* LaEuP$_{2}$O$_{8}$ (I$\bar{4}$m2), ε$_{biax}$ = -1% in the (110) plane: DFT-PBEsol magnetization M 0.50 μB/atom
* La$_{3}$In (P6$_{3}$/mmc), ε$_{biax}$ = -3.6% in the (10$\bar{1}$0) plane: vdW-DF average DOS within approximately ±0.2 eV of the Fermi level 1.409 states/eV per atom, strain energy 13.86 meV atom⁻¹, half-trace of the in-plane stress tensor (compression negative) -1.928 GPa